DFT results

| formula | space group | functional | calculated energy gap [eV] |
|---|---|---|---|
| BaNb(PO4)2 | C2/m | HSE06 | 2.29 |
| Na2TiCl4 | Pbam | HSE06 | 2.95 |